Calculated properties

We ran PBE on barium metaplumbate (space group #74) (under biaxial strain of +2.4% in the (001) plane, other dimensions fixed) (remark: doubtful) and found that its energy relative to the unstrained cell is 11.33 meV/atom.
We ran PBEsol on YScSi₂O₇ (space group #5) ((001) plane strained biaxially by +3.6%) (remark: doubtful: two programs disagree under PBEsol) and found that its hole mass (harmonic mean over directions) is 2.158 m_e.
When LaBiFe₂O₆ (space group #146) is calculated with PET-OMat-S (machine-learned potential), the shear modulus (Hill average) is 62.43 GPa, the Young's modulus (Hill average) is 159.6 GPa, the elastic constant C11 is 247.1 GPa, the elastic constant C12 is 116.2 GPa, the elastic constant C13 is 61.88 GPa and the elastic constant C33 is 155.8 GPa.
When Pb₂Zn₃S₄Se (space group #160) is calculated with r2SCAN, the mean electron effective mass is 0.96 electron masses.
We ran HSE06@PBE on Cd₂ZnSTe₂ (space group #44) ((001) plane strained biaxially by +2%) and found that its calculated band gap is 1.59 eV.
We ran PET-OMat-S (machine-learned potential) on MgAl₂ (space group #63) and found that its energy relative to the I4/mmm order is 3.997 meV/atom.
We ran PBEsol on CuGaOTe (space group P3m1) and found that its density of states within about 0.2 eV of the Fermi level is 0.494 states/eV per atom and its mean Fermi velocity is 4.367 10⁵ m/s.
We ran PBEsol on NaTi₂CSb (space group #123) and found that its lowest optical phonon at the zone centre (negative if imaginary) is 44.20 cm⁻¹.